Calculated properties

DFT-PBEsol gives NaAsTe₂ in P4/mbm an average DOS within approximately ±0.2 eV of the Fermi level of 0.739 states/eV per atom.

DFT-r2SCAN predicts that In₂PSb in R3m (-0.75% uniaxial strain along [0001]) has an average DOS within approximately ±0.2 eV of the Fermi level of 0.024 states/eV per atom.

DFT-r2SCAN predicts that fcc indium metal has an average DOS within approximately ±0.2 eV of the Fermi level of 0.434 states/eV per atom, an average electron speed at the Fermi level of 15.21 10⁵ m/s, a C11 of 43.09 GPa, a C12 of 43.70 GPa and a C44 of 7.18 GPa.

DFT-PBEsol gives CdZnS₂ in P4/mmm (remark: doubtful) an average DOS within approximately ±0.2 eV of the Fermi level of 0.134 states/eV per atom.

r2SCAN+rVV10 gives Eu₃SrO₄ in Pm3̄m (remark: doubtful) an average DOS within approximately ±0.2 eV of the Fermi level of 0.439 states/eV per atom and a degree of spin polarisation around EF of 84.55 %.

r2SCAN+rVV10 gives epsilon-Ag3Sn in Pmmn (+1.6% uniaxial strain along [001]) an average DOS within approximately ±0.2 eV of the Fermi level of 0.288 states/eV per atom.

DFT (LDA) gives Pt₆FeMn in P4/mmm an average DOS within approximately ±0.2 eV of the Fermi level of 0.914 states/eV per atom, a degree of spin polarisation around EF of -1.84 % and a largest local spin magnetic moment μ_spin of 3.739 μB.

rev-vdW-DF2 gives MnCrP₂S₆ in C2 (+0.5% biaxial strain in the (001) plane) (remark: doubtful: the average over energy may be far from the value at the Fermi level itself, and can even change the other way) an average DOS within approximately ±0.2 eV of the Fermi level of 0.225 states/eV per atom and a degree of spin polarisation around EF of -88.18 %.